{"compound": "C₂MgN₂Se₂", "space_group": "P2₁/c", "system": "P = 1.5 GPa", "method": "r2SCAN+D3(BJ)", "hole mass (harmonic mean over directions) [m_e]": 0.857}
{"compound": "Sr₂NiPtO₆", "space_group": "P-3m1", "method": "PBEsol", "remark": "doubtful", "hole mass (harmonic mean over directions) [m_e]": 2.541}